Computed values

At the r2SCAN level, intermetallic Co2NbIn (Fm-3m) shows a V/N of 14 A^3/atom.
According to HSEsol, Cu2Mg2Se2S (R-3m) has a magnetic moment per atom of 0.0 μB/atom.
At the r²SCAN+U level, strontium iron tungstate (P21) shows a magnetic moment per atom of 0.0 μB/atom.
At the r2SCAN level, Gd2OsB6 (gadolinium osmium boride) (Pbam) shows a max. atomic moment of 6.97 μB, a magnetization of 1.66 T, an abs(P(EF)) of 64 % and an energetic preference for ferromagnetism over the lowest-lying alternative ordering of 5 meV per magnetic atom.
According to r2SCAN, LiTl2AlF6 (lithium thallium aluminum fluoride) (P4/mmm) has a mass per unit volume of 6.60 g/cc and a cohesive energy of 4.40 eV per atom.
At the PBE level, Gd2NHCl2 (Pccm) shows a formation energy of -1.7 eV per atom.
At the PBE level, Cs3GdI6 (cesium gadolinium iodide) (R-3m) shows a calculated Eg^dir of 1.71 eV.
At the r2SCAN level, YbScAs (ytterbium scandium arsenide) (I4/mmm) shows a V/N of 23 A^3/atom.
According to PBEsol+DMFT at 600 K with a fixed double counting, intermetallic Sc2CoNi3Sn2 (Pn-3m) (double counting: fixed, kelvin: 600) has a smaller of the magnetic-ion shares of the valence and conduction band edge states in DMFT, taken as 0 when no gap exists or a wide band sets it of 0.0 %.
According to r²SCAN+rVV10, intermetallic Li2EuSn (Fm-3m) has a B0 of 37 GPa.
At the r2SCAN level, intermetallic Ti2Mn2BeZn (C2/m) shows a V/N of 14 A^3/atom.
At the r²SCAN+U level, CsFeTiO4 (P63) shows a mass per unit volume of 3.71 g/cc.
At the HSE06 level, BaAgTiRuO6 (F-43m) shows a calculated Eg^dir of 1.23 eV and a mass per unit volume of 6.81 g/cc.
At the r2SCAN level, intermetallic LuMnSn (P4/nmm) shows a max. atomic moment of 3.99 μB, a magnetization of 0.00 T, an abs(P(EF)) of 0.0 % and an energetic preference for ferromagnetism over the lowest-lying alternative ordering of -5.4 meV per magnetic atom.
At the r2SCAN level, K2Pb2Si2O9 (Cmcm) shows a magnetic moment per atom of 0.0 μB/atom.
According to PBE, ZrWSi (zirconium tungsten silicide) (I4/mmm) has a V/N of 17 A^3/atom.
At the r2SCAN level, intermetallic Th3Ru2PtAl3 (P-62m) shows a V/N of 20 A^3/atom.
According to r2SCAN, intermetallic LaNiIn4 (Cmcm) has a B0 of 72 GPa.
At the r²SCAN+U+rVV10 level, Sr2CrO3Br (P4/nmm) shows a magnetic moment per atom of 0.0 μB/atom.
According to PBE, inverse trirutile Cr2WO6 has a max. atomic moment of 2.25 μB, a magnetization of 0.00 T and an energetic preference for ferromagnetism over the lowest-lying alternative ordering of -46 meV per magnetic atom. In the lab, Cr2WO6 (P42/mnm) shows an ordered moment of 2.14 μB (for Cr, 4.2 K).
According to r²SCAN+rVV10, P5Te (C2/m) has an exfoliation energy (E_exf) of 20.5 meV/Å^2.
According to r²SCAN+rVV10, BiBeCl5 (bismuth beryllium chloride) (Pbcm) has a magnetic moment per atom of 0.0 μB/atom.
At the derived from the RPA on formation and cohesion (on PBEsol's orbitals) level, strontium aluminum niobate (Fm-3m) shows a RPA formation energy per O atom of -5.40 eV.
At the r2SCAN level, intermetallic Li12Ba4La (Pmm2) shows a magnetic moment per atom of 0.0 μB/atom.